First-principles data

Within r2SCAN, Np3Sn5Si2 [Cmmm] is found to have a largest atom-resolved magnetic moment of 3.73 μ_B, a magnetization of 0.00 T, a magnitude of the spin polarisation of the Fermi-level density of states of 0.0 % and an energy change from FM to the most stable non-FM ordering of -48.2 meV per magnetic atom. Within r2SCAN+rVV10, PbNi$_{4}$La [F$\bar{4}$3m, cubic] is found to have a largest atom-resolved magnetic moment of 0.27 μ_B, a magnetization of 0.12 T, a magnitude of the spin polarisation of the Fermi-level density of states of 5 % and an energy change from FM to the most stable non-FM ordering of 4 meV per magnetic atom.